DFT results

## amorphous In-Ga-Zn oxide (In:Ga:Zn = 10:1:1), O atom (of those within 4 Å) whose 1s level changes most at an O vacancy (charge 0)
HSE06 ΔSCF on r2SCAN geometries results
remark: not checked against measurements; a learned potential made the glass; some sites may ionize in a larger cell; some sites aren't minima in HSE06; some sites include a lasting rearrangement of the glass
core-level O 1s binding-energy shift (relative to its element's mean in the defect-free film, mean over the 8 sites where it's bonded to 4 In): -0.04 eV

## amorphous SiO2 between W(110) electrodes with 1.8 more O per nm², added O atom (bonded to 3 W at 1.99 to 2.13 Å; 1.2 Å outside the electrode's outer plane) at interstitial O (1.2 Å outside the electrode's outer plane) in a stack
PBEsol ΔSCF on r2SCAN geometries results
remark: atoms' shifts narrowly missed their lab check; one small model of the interface; the stack has a lower, rebuilt form; the shift's zero is unsure by a few tenths of an eV
core-level O 1s binding-energy shift (relative to the mean line 3 to 5.5 Å from the metal in the amorphous SiO2 without the defect): -1.93 eV
initial-state part of the O 1s shift (relative to the mean line 3 to 5.5 Å from the metal in the amorphous SiO2 without the defect): 0.36 eV
final-state (screening) part of the O 1s shift (relative to the mean line 3 to 5.5 Å from the metal in the amorphous SiO2 without the defect): -2.29 eV

## amorphous Ga-Zn-O with Ga:Zn = 2:1, O atom (neighbours Ga at 1.84 Å (which has 4 O), Ga at 1.84 Å (4 O), Ga at 1.87 Å (4 O); 3.92 Å from the defect) at an O vacancy holding one H (charge +1; as H on metal; the missing O was bonded to 2 Ga and 1 Zn; nearest metals Ga at 1.8 Å, Zn at 2.1 Å, Ga at 2.7 Å, Ga at 3.6 Å and Ga at 3.6 Å)
LAK ΔSCF on r2SCAN geometries results
remark: not checked against measurements; a learned potential made the glass; without the cell's charged background, about 0.2 eV higher per unit of positive charge
core-level O 1s binding-energy shift (relative to its element's mean in the defect-free film): 0.82 eV

## a-Al2O3/a-InGaZnO4 stack, O atom (bonded to 1 Ga at 1.97 Å, 1 Zn at 2.09 Å and 2 In at 2.11 to 2.45 Å; 1.2 Å from the defect's centre; 6.8 Å into the amorphous InGaZnO4 from the other interface) at an O vacancy (charge +2; 6.4 Å into the amorphous InGaZnO4 from the interface) in a stack
HSE06 ΔSCF results
remark: atoms' shifts narrowly missed their lab check; one small model of the interface; includes a wider rearrangement of the stack; atoms move off their sites; the defect has rebonded away from its first site
core-level O 1s binding-energy shift (relative to the same atom without the defect): 1.22 eV

## a-Al2O3/a-InGaZn4O7 stack, O atom (bonded to 3 Al at 1.73 to 2.00 Å; 2.4 Å from the defect's centre; 2.1 Å into the amorphous Al2O3 from the interface) at Zn on Al's site (charge -1; 0.2 Å into the amorphous InGaZn4O7 from the interface) in a stack
HSE06 ΔSCF results
remark: atoms' shifts narrowly missed their lab check; one small model of the interface
core-level O 1s binding-energy shift (relative to the same atom without the defect): -0.74 eV

## amorphous Ga-Zn-O with Ga:Zn = 1:2, O atom (neighbours Ga at 1.87 Å (which has 4 O), Ga at 1.88 Å (4 O), Ga at 1.91 Å (4 O)), defect-free, quenched sample 3
r2SCAN ΔSCF results
remark: not checked against measurements; a learned potential made the glass
core-level O 1s binding-energy shift (relative to its element's mean in the defect-free film): 1.04 eV

## amorphous In-Ga-O with In:Ga = 1:5, O atom (neighbours Ga at 1.81 Å (which has 4 O), Ga at 1.84 Å (4 O), Ga at 2.06 Å (6 O)), defect-free, quenched sample 3
LAK ΔSCF on r2SCAN geometries results
remark: not checked against measurements; a learned potential made the glass
core-level O 1s binding-energy shift (relative to its element's mean in the defect-free film): 0.20 eV

## Ru(0001)/a-SiO2/Ru(0001) MIM structure with 1.1 added oxygen atoms per nm², O atom (bonded to 1 Si at 1.58 Å and 1 La at 2.25 Å with an angle of 110°; bonded to the added La; 3.5 Å into the amorphous SiO2 from the electrode's outer plane) at La on Si's site (2.8 Å into the amorphous SiO2 from the electrode's outer plane) in a stack
PBEsol ΔSCF on r2SCAN geometries results
remark: atoms' shifts narrowly missed their lab check; one small model of the interface; the shift's zero is unsure by a few tenths of an eV
core-level O 1s binding-energy shift (relative to the mean line 3 to 5.5 Å from the metal in the amorphous SiO2 without the defect): -2.00 eV
initial-state part of the O 1s shift (relative to the mean line 3 to 5.5 Å from the metal in the amorphous SiO2 without the defect): -1.51 eV
final-state (screening) part of the O 1s shift (relative to the mean line 3 to 5.5 Å from the metal in the amorphous SiO2 without the defect): -0.49 eV